First-principles data

Task: estimate the LAK on r²SCAN geometries result for a Zn atom (bonded to 4 O; 3.83 Å from the defect) at an O vacancy with two H 4.3 Å away (charge 0; as two H on metals; the missing O was bonded to 4 In; the metals nearest to the vacant site are In at 2.2 Å, In at 2.7 Å, In at 2.7 Å, In at 2.9 Å and Zn at 3.0 Å) in amorphous In-Zn oxide (In:Zn = 1:2) (remark: such values missed their lab check; a learned potential made the glass; includes a lasting rearrangement of the glass; the sign means little, as η is near 1).
Answer: quadrupole coupling C_Q of ⁶⁷Zn 14.2 MHz

Q: What does r²SCAN+rVV10 give for zb-ZnO:Na,Ga with Na on 8.33% and Ga on 8.33% of cation sites (stress-free, Zn40Na4Ga4O48 SQS supercell, one configuration) (remark: the same calculation in HSE06 missed its lab check)?
A: The theoretical band gap (counting any defect levels) is 0.96 eV.

Task: estimate the PBEsol on r²SCAN geometries result for Nb at the Ni position (Nb_Ni) in nickel disilicide in Fm-3m, cubic (remark: not checked against measurements).
Answer: solution energy (against bulk Nb and bulk Ni) 2.85 eV

Q: What does r²SCAN ΔSCF give for an O atom (neighbours Ga at 1.92 Å (which has 5 O), Zn at 1.97 Å (5 O), Zn at 1.98 Å (4 O), Zn at 2.08 Å (4 O)) in amorphous indium gallium zinc oxide with an atomic ratio of In:Ga:Zn = 1:3:6 (defect-free quenched configuration #5) (remark: not checked against measurements; a learned potential made the glass)?
A: The core-level O 1s binding-energy shift (relative to its element's mean in the defect-free film) is -0.10 eV.

Task: estimate the harmonic transition-state theory on RPBE//rev-vdW-DF2 result for HCOOH* dissociation into COOH* + H* on the Ru(10-15) surface at an acac coverage of 1.8 nm⁻² (1.69 nm² cell, acac: acetylacetonate) (remark: any barrier to entering the layer is left out; the saddle is mainly another motion than the bond's breaking).
Answer: log10 of the reaction probability per collision from the gas (300 °C, if the layer doesn't block it) -2.2

Task: estimate the rev-vdW-DF2 result for SiH2Cl on Si-terminated NbSi2(10-12) with 9.1 Cl atoms per nm² preadsorbed (simulation cell of 1.53 nm² in the surface plane) (remark: the surface itself rearranges; the layer rearranges into a higher form than its reference, and a lower one may exist; an adsorbed state may be short-lived; the layer has a lower arrangement that the search missed; the search may have missed a lower arrangement of the layer; may include a further rebuilding of the surface).
Answer: net Bader charge on the adsorbate 0.04 e, work function change on adsorption 0.08 eV and highest harmonic wavenumber of the adsorbate 2191 cm-1

Task: estimate the GGA-PBEsol result for perovskite BaTiO3 with 1 In for Ti and 1 Ta for Ti in 8 formula units (lowest arrangement found, stress-free, space group Cm, pseudocubic axes a ≤ b ≤ c, single domain at 0 K and fixed strain) (remark: the same calculation in r2SCAN+rVV10 missed its lab check; the cell is polar, so this may be a frozen ferroelectric's response).
Answer: lowest principal static permittivity 27.4, middle principal static permittivity 62.1 and highest principal static permittivity 71.0

Q: What does HSE06 ΔSCF give for an O atom (bonded to 3 Zn at 1.96 to 2.04 Å and 1 In at 2.14 Å; 2.9 Å from the defect's centre; 2.8 Å into the amorphous InGaZn4O7 from the interface) at an O vacancy with added N (charge 0; spin moment 1 μB; 2.2 Å into the amorphous InGaZn4O7 from the interface) in a stack of amorphous Al2O3 on amorphous InGaZn4O7 (remark: atoms' shifts narrowly missed their lab check; one small model of the interface; the mean of any spin-split line)?
A: The core-level O 1s binding-energy shift (relative to the mean line inside the amorphous InGaZn4O7 without the defect) is -0.51 eV.

Task: estimate the r²SCAN on HSE06 geometries result for F on O's site next to F on O's site in alpha-quartz GeO2 in P3121 (charge +1, spin 1/2, about C1 symmetry, nucleus: Ge with 4 O at 1.73 to 1.74 Å, 3.39 Å from the atom with the most spin) (remark: this charge is never the stable one; the sign means little, as η is near 1).
Answer: quadrupole coupling eQVzz/h of ⁷³Ge 15.5 MHz

Task: estimate the r²SCAN result for a N interstitial (N_i) in zircon (ZrSiO4) (remark: the guest may have taken a host atom's site; this charge state isn't settled).
Answer: Bader charge of the N atom (defect charge -3) -1.92 e

Task: estimate the PBEsol ΔSCF on r²SCAN+rVV10 geometries result for an F atom (bonded to Si) of intact adsorbed SiF2 on clean α-Al2O3(0001) (at a coverage of 0.73/nm²) (remark: its lab check passed, but had no case like this; partly dissociated, with a bond stretched by over 18%; at best metastable, as a reacted form is lower).
Answer: core-level F 1s binding energy (from the vacuum level of the adsorbate-free surface, calibrated to one measured line) 690.83 eV

Q: What does r²SCAN+rVV10 give for Pca2₁ ZrO2 with Ca on 6.25% and Nb on 12.5% of the cation sites (zero stress, single Zr26Nb4Ca2O64 SQS, lowest-energy unconstrained switching path found, 32 f.u. reversed) (remark: not checked against measurements)?
A: The switching barrier is 19.8 meV per formula unit.

Q: What does DD-PBE0 give for a V_O filled by one H in amorphous In-Hf-O, In:Hf = 5:1 (remark: a learned potential made the glass; not checked against measurements; leaves out sites that trap nothing; some of its traps are shallow in r2SCAN, and may ionise in a larger cell)?
A: The standard deviation over sites of the transition level (+1/-1) is 0.24 eV and the standard deviation over sites of the transition level (+1/-1, after any downhill hop at each charge) is 0.38 eV.

Q: What does HSE give for the Sn-Cu pair (Sn_Si–Cu_i) in α-quartz silica in P3_221, trigonal (charge 0, spin 1/2, about C1 symmetry, nucleus: O with 1 Si at 1.61 Å, 1 Cu at 2.05 Å and 1 Sn at 2.11 Å, 2.11 Å from the atom with the most spin) (remark: this charge is never the stable one)?
A: The net p spin on the atom (in its PAW sphere) is 0.119 electrons.

Q: What does r²SCAN+rVV10//rev-vdW-DF2 give for the reaction H2O* + I* → HI* + OH* on Si/Ti-terminated Ti5Si3(0001) (remark: not checked against measurements; run without spin, with rev-vdW-DF2's change with spin added; the program warned about an electronic state)?
A: The reaction energy (each species adsorbed separately) is 0.76 eV.

Q: What does RPBE + transition-state theory with a kT/h prefactor give for an As3≡Ga• dangling bond near the Al2O3/In0.5Ga0.5As(110) interface (0.8 Å into the In0.5Ga0.5As from interface 2, the lower (110) face of In0.5Ga0.5As against Al2O3, total charge 0, reaction: Ga-H → H in one of that atom's back bonds) (remark: one path at one site in one model; the bonds that change differ from those named; not checked against measurements)?
A: The log10 of the zero-point-corrected forward rate per second (at 125 °C) is -3.6, the log10 of the zero-point-corrected forward rate per second (at 400 °C) is 3.4, the log10 of the zero-point-corrected reverse rate per second (at 125 °C) is 7.9 and the log10 of the zero-point-corrected reverse rate per second (at 400 °C) is 10.2.